DFT results

UTe₂Br (C2/m) by r2SCAN+rVV10 => formation enthalpy -1.0 eV/atom
Ru2OBr8 (C2/m) by r2SCAN+rVV10 => formation enthalpy -0.4 eV/atom
Cs₄LaCe₃S₈ (R-3m) by r2SCAN+rVV10 => formation enthalpy -2.1 eV/atom
Rb₃Cr₂Cl₇ (I4/mmm) by r2SCAN+U+rVV10 => formation enthalpy -1.8 eV/atom
TlAgTeBr₆ (P312) by r2SCAN+rVV10 => formation enthalpy -0.5 eV/atom
TiCoZn₂ (P2₁/m) by DFT (r2SCAN) => formation enthalpy -0.2 eV/atom
Sr2Pd3AuSb4 (P-4m2) by DFT (r2SCAN) => formation enthalpy -0.8 eV/atom
Er₆MnBi₂ (P-62m) by r2SCAN+rVV10 => formation enthalpy -0.6 eV/atom
C₃H₃N₇O₃ (P-1) by r2SCAN+rVV10 => formation enthalpy 0.0 eV/atom
La3P2O (Pnma) by DFT (r2SCAN) => formation enthalpy -2.2 eV/atom
L12 CoPd₃ by DFT (r2SCAN) => formation enthalpy 0.0 eV/atom
NaLi2CeBr6 (R3) by r2SCAN+U => formation enthalpy -1.9 eV/atom
AgHgPO₄ (Fdd2) by DFT (r2SCAN) => formation enthalpy -1.4 eV/atom
Sc₄NiB₁₄ (P4/mnc) by DFT (r2SCAN) => formation enthalpy -0.6 eV/atom
FeV3O8 (P-1) by r2SCAN+U => formation enthalpy -2.2 eV/atom
Ca₂PdSb (P2₁/m) by r2SCAN+rVV10 => formation enthalpy -0.9 eV/atom
SrMgOsO₆ (P312) by DFT (r2SCAN) => formation enthalpy -2.0 eV/atom
C₅H₉DyN₂O₈ (C222₁) by r2SCAN+rVV10 => formation enthalpy -1.1 eV/atom
CuPtCl₄ (C2/c) by r2SCAN+rVV10 => formation enthalpy -0.7 eV/atom
Zr₂CoCuZn (P2₁/m) by DFT (r2SCAN) => formation enthalpy -0.2 eV/atom
Fe₂CoIr₃ (Cmmm) by DFT (r2SCAN) => formation enthalpy -0.1 eV/atom
La₄SbTeS₂ (Imma) by r2SCAN+rVV10 => formation enthalpy -2.1 eV/atom
ZrFe₂SiP (I4mm) by DFT (r2SCAN) => formation enthalpy -0.7 eV/atom
ScCu₂Si (Cmcm) by DFT (r2SCAN) => formation enthalpy -0.5 eV/atom